First-principles data

formula; symmetry; case; functional; remark; result
GeH₄ adsorbed on the clean α-Al₂O₃(0001) surface; -; molecularly adsorbed at 0.73 per nm²; RPBE-D3//r2SCAN+rVV10; not checked against measurements; adsorption energy (negative if bound) -0.49 eV
(101̄6) twin boundary of WC-structured TaN; -; -; RPBE; not checked against measurements; separation energy 3.70 J m⁻²
bare Ru(0001) slab; -; "MoCl5 adsorbed on a full inhibitor layer of (dimethylamino)trimethylsilane (bound by SiMe3(NMe2) → SiC5H14N* + ½ H2; 1.9 per nm²), 1.57 nm² supercell, gas pressure 10 Pa"; transition-state theory on r2SCAN+rVV10; "not checked against measurements; the inhibitors move aside, over an unknown barrier; with estimated vibrations"; lg θeq for molecular adsorption at 400 °C, with no reactions considered 0.0
PbTiO₃ perovskite; -; monodomain P4mm crystal, stress-free lattice, a ≤ b ≤ c in the pseudocubic frame, fixed-strain values at 0 K; r2SCAN+rVV10 with PBEsol's Born charges and ε∞; "this method missed its lab check; functionals give different forms of the perovskite cell; the cell is polar, so this may be a frozen ferroelectric's response"; "static dielectric constant along a 90.9; static dielectric constant along b 90.9; static k value in the c direction 23.5"
phi-AgIn2; I4/mcm; r2SCAN structure; DFT-HSE06; -; mean Fermi velocity vF 14.4 ×10⁵ m/s
V_O defect in amorphous In-Ga-Zn oxide, In/Ga/Zn = 2/1/1; -; site mean; HSE06 (relaxed in HSE06); "a learned potential made the glass; not checked against measurements"; minimum single-hop barrier for vacancy migration, q = +2 0.63 eV
diamond cubic Si; Fd-3m; interstitial C next to interstitial H, charge 0, spin 1/2, about C1 symmetry, nucleus: C with 1 H at 1.10 Å and 3 Si at 1.84 to 1.91 Å, part of the defect, 1.84 Å from the atom with the most spin; r2SCAN on HSE06 geometries; -; spin-up minus spin-down electron count in the atom's Voronoi cell 0.018 electrons
am-SiO₂ with a surface OH concentration of 4.1 per nm²; -; "Hf atom (in a molecule with no bond to the surface; bonded to 2 Cl and 10 C) of intact adsorbed HfCp2Cl2, at a coverage of 0.69/nm²"; r2SCAN+rVV10; "one small patch, and a learned potential made the glass; the surface is metastable, as it has a lower form"; "shortest Hf–Cl bond length 2.39 Å; length of the longest hafnium–chlorine bond 2.47 Å; shortest Hf–C bond length 2.45 Å; length of the longest hafnium–carbon bond 2.51 Å; vertical offset Δz from the highest non-H atom of the pre-adsorption surface 1.1 Å"